r2SCAN meta-GGA gives Bi substituting for Al in rhombohedral LaAlO3 (defect charge of +2) (remark: such values missed their lab check) an initial-state O 1s BE shift vs. the perfect crystal (avg. of 6 atoms, 2.0 Å from defect center) of 1.34 eV.